Computed values

| Compound | Space group | System | measured | Functional | Computed band gap [eV] |
|---|---|---|---|---|---|
| Co3IrGe4 | C2/m, #12 | - | - | DFT (LDA) | 0.0 |
| Co3P2O8 | Cmce, #64 | - | - | DFT-r2SCAN | 0.0 |
| NiPtAl12 | P-1 | - | - | DFT-HSE06 | 0.0 |
| CaPb2Se3 | I4/mmm, #139 | - | - | PBE0 | 2.0 |
| Cd2Al2S4Se | P-3m1 | - | - | HSE06+D3(BJ) | 1.4 |
| CrInF6 | R-3 | - | - | GW (G0W0 from HSE06) | 7.4 |
| ZrPtS3Se | Pm, #6 | - | - | vdW-DF-cx | 0.7 |
| SrCa3Po4 | Pm-3m, #221 | (110)-plane biaxial strain: +1% | - | DFT-HSE06 | 2.1 |
| Hf2CoIn | P4/mmm, #123 | AFM, alternating (001) planes | - | HISS | 0.0 |
| SrRh6Sn3P | P-6m2, #187 | - | - | r²SCAN-L | 0.0 |
| CoP2O6 | P-31m | on the lattice of CoAs2O6 | - | LAK | 2.0 |
| ZnTe | R3m, #160 | - | ZnTe (cubic, F-43m): band gap 2.28 eV (300 K, direct) | EV93 | 1.7 |
| C4H6N4O3Se2 | P-1, #2 | - | - | HSE06+D3(BJ) | 4.2 |
| K3Tl3H4F2 | C2, #5 | at the lattice parameters of Cs3K3H4F2 | - | HSE12s | 1.0 |
| In4AlN3As2 | Cm, #8 | [010] axis strained by +2%, remaining dimensions unchanged | - | DFT-HSE06 | 0.0 |
| LaNbP2 | R-3m, #166 | - | - | DFT-HSE06 | 0.0 |
| C12H10Cl2HgN2O4 | P-1, #2 | - | - | r²SCAN+D3(BJ) | 2.5 |
| Ag2In5 | C2/m | - | - | HISS+SOC | 0.0 |
| NaGdRuH6 | F-43m, #216 | - | - | DFT-HSE06 | 3.9 |
| C4H5N3O5 | P-1, #2 | - | - | DSH | 5.6 |
| Zn2SnO4 | I-42d, #122 | external pressure of 2.5 GPa | - | DFT-HSE06 | 2.8 |
| K4WO5 | I4 | +1% biaxial strain in the (110) plane | - | mBJ | 5.0 |
| Ca2Fe2Pb2C | C2/m | -4.5% biaxial strain in the (001) plane | - | DFT-r2SCAN | 0.0 |
| Al4CO4 | Cmc2_1, #36 | +0.5% [001] uniaxial strain | - | r²SCAN+D4 | 4.4 |
| CuGa2Te4 | I-42m, #121 | input cell in Fmm2, No. 42 | - | DFT (LDA) | 0.0 |
| Fe2Ni5Pd5 | Pmm2 | Pmm2 order with 67% unlike pairs | - | DFT-r2SCAN | 0.0 |
| Mg2AgH5 | Cmcm, #63 | - | - | DFT-r2SCAN | 1.3 |
| In7GaSb5As3 | P3m1 | - | - | HSE12s | 0.0 |
| HfGe2 | Cmcm | - | band gap 0 eV (a metal, no gap) | DFT-HSE06 | 0.0 |
| SiCl4 | I-43m, #217 | - | - | M06-2X | 9.7 |
| C3H5NTe2 | P-1, #2 | - | - | HSE06+D3 | 2.8 |
| TiBr2Cl | Amm2 | -0.5% biaxial strain in the (100) plane | - | r²SCAN+D3(BJ) | 0.5 |